Simulation summary

## ZnAs2(100) [P21/c] covered by Sb2Se3(101) [Pnma]
r2SCAN+rVV10 results
work of separation: 0.43 J/m²
shortest distance across: 2.49 Å
interface dipole: 0.25 eV

## In(101) deposited on YTaO4(−111)
r2SCAN+rVV10 results
remark: this method failed a lab check: a work of adhesion's change between two substrates
work of separation: 0.45 J/m²
work of adhesion (at most twice the metal's surface energy): 0.45 J/m²
contact angle: 97 degrees